Experimentally, CaWO4 (I41/a) has an electronic permittivity of 3.75 (scheelite, along c). Calculations on scheelite CaWO4 with DFT-r2SCAN yield a band gap's slope at 300 K of -1.01 meV/K, a band gap's zero point shift of -686 meV, a band gap's shift at 300 K of -844 meV, a band gap's change from 0 to 300 K of -158 meV and a mean electronic permittivity of 3.60.
With DFT-r2SCAN, we obtain for Sr3Al2As4 in C2/c, no. 15 a band gap's slope at 300 K (by thermal expansion) of 0.10 meV/K, a band gap's zero point shift (by thermal expansion) of 8 meV and a band gap's shift at 300 K (by thermal expansion) of 35 meV.
With DFT-r2SCAN, we obtain for wurtzite ZnSe in P63mc a band gap's slope at 300 K (by vibrations at a fixed lattice) of -0.36 meV/K, a band gap's zero point shift (by vibrations at a fixed lattice) of -59 meV and a band gap's shift at 300 K (by vibrations at a fixed lattice) of -139 meV.
Calculations on La3CuSiSe7 in P63, no. 173 with DFT-r2SCAN yield a band gap's slope at 300 K (by thermal expansion) of 0.03 meV/K, a band gap's zero point shift (by thermal expansion) of 3 meV and a band gap's shift at 300 K (by thermal expansion) of 11 meV.